Computed values

G0W0 with spin-orbit coupling gives monoclinic HfPbTl2Se4 (space group C2/c) a calculated band-gap energy of 1.06 eV.
DFT (r2SCAN) predicts that tetragonal Au2Pd2Mg3H2 (space group I4/mmm) has a formation energy of -0.38 eV atom⁻¹.